Crystal & System & Functional & Remark & ⁶⁷Zn quadrupolar coupling constant C_Q [MHz] & Quadrupolar asymmetry \\
\hline
underdense amorphous InGaZnO$_4$ of density 5.53 g/cm³ & Zn atom (bonded to 4 O; 3.48 Å from the defect) at an O vacancy holding two H (charge 0; as two H on metals; the missing O was bonded to 2 In, 1 Ga and 1 Zn; nearest metals Ga at 1.7 Å, Zn at 2.1 Å, In at 2.5 Å, In at 2.8 Å and Ga at 2.9 Å) & DFT-r2SCAN & such values missed their lab check; a learned potential made the glass & 23.7 & 0.58 \\